Computed values

[WC] Ta3Nb4N7 (I4mm) (remark: doubtful: it includes the strain energy of another functional's geometry): E_f = -1.34 eV per atom
[PBE] CoAu3AgCd3 (P4mm), -1.6% uniaxial strain along [001]: avg. transverse strain εT = 0.778 %
[vdW-DF-cx] alpha-tantalum metal: calculated E_gap = 0.00 eV [measured: band gap = 0 eV (a metal, no gap)]
[SevenNet-l3i5 (machine-learned potential)] W2Ni (Fm-3m): E_f = 0.68 eV per atom
[MACE-MPA-0 (machine-learned potential)] ordered Ta0.5Nb0.5N (P3m1): c44 = 42.04 GPa, Poisson's ratio νH in the Hill approximation = 0.411, speed of sound (longitudinal, polycrystalline) = 5.377 km/s, S-wave velocity of the polycrystalline material = 2.087 km/s, Debye temperature from elastic constants = 301.5 K
[PET-MAD-S 1.6 (machine-learned potential)] CdSn3S4 (R-3m), +3% uniaxial strain along [0001]: E_strained − E_unstrained = 3.727 meV per atom, uniaxial tensile stress (negative in compression) = 1.737 GPa
[rev-vdW-DF2] In2Al2N3P (Pmm2): density of states N(E) averaged over approximately EF ± 0.2 eV = 0.084 states/eV per atom
[PBEsol] GaAsP2Se6 (P21), +1% biaxial strain in the (100) plane: E_strained − E_unstrained = 0.422 meV per atom, avg. in-plane stress (+ = tension) = 0.338 GPa
[LAK] GeSi2C2Sn (Imm2), at 6 GPa: volume per atom = 14.8 A^3/atom
[LDA] chromium sulfur bromide (Pmmn), at 2 GPa (remark: doubtful: the gap is so narrow that the bands may be crossed or inverted): calculated E_gap = 0.04 eV [measured: CrSBr (FeOCl type, Pmmn) at ambient pressure: band gap = 1.5 eV (electronic gap, approximate)]
[LDA] B3As3N8 (Pm): average electron effective mass = 0.40 mₑ
[WC] ordered AlAs0.5Sb0.5 (P3m1): harmonic mean of the directional hole effective masses = 0.224 mₑ
[WC] LiNi (Pm-3m), on the lattice of LiAu (remark: doubtful): density of states N(E) averaged over approximately EF ± 0.2 eV = 1.177 states/eV per atom, ⟨vF⟩ = 2.665 10⁵ m/s, spin polarisation in the vicinity of the Fermi level = -55.94 %
[GFN1-xTB (tight binding)] TaW2MoSe8 (Pmm2): compression modulus = 54 GPa
[r2SCAN+rVV10] NdVO3 (Pm-3m) (remark: doubtful: it includes the strain energy of another functional's geometry): E_f = -3.26 eV per atom
[LDA] nickel(II) oxide (P42/mmc), +1% uniaxial strain along [100]: minimum optical phonon frequency ω_min at the Γ point (imaginary modes negative) = 223.5 1/cm